Simulation summary

Calculations on the reaction SiI* + H* → HI* + Si* on Si-terminated tetragonal MoSi2(112) precovered with 7.3 Si per nm² (1.24 nm² cell) with harmonic transition-state theory on optB88-vdW//rev-vdW-DF2 (remark: the same calculation in rev-vdW-DF2 missed its lab check on clean surfaces' barriers; an adsorbed state may be short-lived; the surface itself rearranges; the layer rearranges into a lower form than its reference; the search may have missed a lower arrangement of the layer; only an estimate, as no saddle converged) yield a lg(k_rev/s⁻¹) at 300 °C, site-normalised, unit coverages of 0.9.
Calculations on the reaction of surface-bound Mo(NH)(OH) with one hydrogen adatom that leaves Mo(NH) and H2O adsorbed on the Mo/N-terminated (001) face of beta-phase Mo2N with harmonic transition-state theory on RPBE//rev-vdW-DF2 (remark: the program warned about an electronic state; probably too high; only an estimate, as no saddle converged) yield a lg(k_rev/s⁻¹) at 300 °C, site-normalised, unit coverages of 9.3.